{"formula": "a-InGaZnO4 (low density, 5.53 g/cc)", "case": "In atom (neighbours O at 2.08, 2.12, 2.15, 2.15, 2.30 and 2.40 Å; nearest metal In at 3.16 Å; 4.42 Å from the defect) at an O vacancy (charge +1; the missing O was bonded to 2 Ga and 3 Zn; nearest metals Ga at 1.6 Å, Zn at 2.3 Å, Zn at 2.4 Å, Ga at 2.4 Å and Zn at 2.4 Å)", "xc": "LAK on r²SCAN geometries", "remark": "not checked against measurements; a learned potential made the glass; the isotropic part lacks core polarization; this form is never the stable one in HSE06", "isotropic ¹¹⁵In hyperfine coupling [MHz]": 64.7, "principal ¹¹⁵In hyperfine value (smallest in size) [MHz]": 61.7, "principal ¹¹⁵In hyperfine value (middle in size) [MHz]": 62.2, "principal ¹¹⁵In hyperfine value (largest in size) [MHz]": 70.4}